Simulation summary

Calculations on the tin molybdenum sulfide SnMoS₄ [Cm] (-1.5% (100) biaxial strain) with PBE+D3(BJ) yield a D(E) averaged from about 0.2 eV below to about 0.2 eV above EF of 0.353 states/eV per atom, an E_strain of 4.617 meV atom⁻¹ and a direction-averaged in-plane stress σip (positive for tension) of -2.436 GPa. Calculations on K₂OsF₅Br [I4mm] with DFT (PBE) yield a D(E) averaged from about 0.2 eV below to about 0.2 eV above EF of 0.590 states/eV per atom, a spin polarization near EF of -100 % and a largest atomic spin magnetic moment of 1.472 μB.